Computed values

compound	symmetry	theory	result
Mg2Pd3Pt4	C2/m	r2SCAN meta-GGA	Pd-4d N(E<sub>F</sub>) per eV per Pd atom 0.75; Pt-5d N(E<sub>F</sub>) per eV per Pt atom 0.77
Pu<sub>2</sub>RuPb	P4/mmm, no. 123	r2SCAN meta-GGA	Pu-6d N(E<sub>F</sub>) per eV per Pu atom 0.23; Pu-5f N(E<sub>F</sub>) per eV per Pu atom 1.34; Ru-4d N(E<sub>F</sub>) per eV per Ru atom 0.32; Pb-6s N(E<sub>F</sub>) per eV per Pb atom 0.042; Pb-6p N(E<sub>F</sub>) per eV per Pb atom 0.33
SmMn<sub>4</sub>Al<sub>8</sub>	I4/mmm, no. 139	r2SCAN meta-GGA	Sm-5d N(E<sub>F</sub>) per eV per Sm atom 0.30; Mn-3d N(E<sub>F</sub>) per eV per Mn atom 0.53; Al-3p N(E<sub>F</sub>) per eV per Al atom 0.13
CaLaPd<sub>4</sub>Al<sub>2</sub>	P-6m2, no. 187	r2SCAN meta-GGA	Ca-3d N(E<sub>F</sub>) per eV per Ca atom 0.29; La-5d N(E<sub>F</sub>) per eV per La atom 0.84; La-4f N(E<sub>F</sub>) per eV per La atom 0.079; Pd-4d N(E<sub>F</sub>) per eV per Pd atom 0.16; Al-3p N(E<sub>F</sub>) per eV per Al atom 0.63
RbAg<sub>2</sub>MoBr<sub>8</sub>	P-1, no. 2	r2SCAN+U+rVV10	Ag-4d N(E<sub>F</sub>) per eV per Ag atom 0.43; Mo-4d N(E<sub>F</sub>) per eV per Mo atom 0.58; Br-4p N(E<sub>F</sub>) per eV per Br atom 0.48
Ba<sub>2</sub>Eu<sub>2</sub>BiSbO	I4mm, no. 107	r2SCAN+rVV10	Sb-5p N(E<sub>F</sub>) per eV per Sb atom 0.005; O-2p N(E<sub>F</sub>) per eV per O atom 0.009
TmMn<sub>6</sub>Ge<sub>6</sub>	P6/mmm, no. 191	r2SCAN meta-GGA	Tm-5d N(E<sub>F</sub>) per eV per Tm atom 0.23; Mn-3d N(E<sub>F</sub>) per eV per Mn atom 0.36; Ge-4s N(E<sub>F</sub>) per eV per Ge atom 0.007; Ge-4p N(E<sub>F</sub>) per eV per Ge atom 0.093
Y<sub>4</sub>CuZn<sub>3</sub>	P4/mmm, no. 123	r2SCAN meta-GGA	Y-4d N(E<sub>F</sub>) per eV per Y atom 1.16; Cu-3d N(E<sub>F</sub>) per eV per Cu atom 0.092; Zn-3d N(E<sub>F</sub>) per eV per Zn atom 0.020
SrSn<sub>2</sub>Se<sub>4</sub>	Cmcm, no. 63	r2SCAN+rVV10	Sr-4d N(E<sub>F</sub>) per eV per Sr atom 0.081; Sn-5s N(E<sub>F</sub>) per eV per Sn atom 0.24; Sn-5p N(E<sub>F</sub>) per eV per Sn atom 0.052; Se-4p N(E<sub>F</sub>) per eV per Se atom 0.23
NiV<sub>2</sub>Te<sub>5</sub>	Cmcm, no. 63	r2SCAN+rVV10	Ni-3d N(E<sub>F</sub>) per eV per Ni atom 0.86; V-3d N(E<sub>F</sub>) per eV per V atom 1.32; Te-5s N(E<sub>F</sub>) per eV per Te atom 0.006; Te-5p N(E<sub>F</sub>) per eV per Te atom 0.35
SrCr6Ge6	Amm2	r2SCAN meta-GGA	Sr-4d N(E<sub>F</sub>) per eV per Sr atom 0.16; Cr-3d N(E<sub>F</sub>) per eV per Cr atom 0.41; Ge-4s N(E<sub>F</sub>) per eV per Ge atom 0.025; Ge-4p N(E<sub>F</sub>) per eV per Ge atom 0.18
RhPt<sub>6</sub>Ge	Fmmm, no. 69	r2SCAN meta-GGA	Rh-4d N(E<sub>F</sub>) per eV per Rh atom 1.79; Pt-5d N(E<sub>F</sub>) per eV per Pt atom 0.99; Ge-4s N(E<sub>F</sub>) per eV per Ge atom 0.13; Ge-4p N(E<sub>F</sub>) per eV per Ge atom 0.11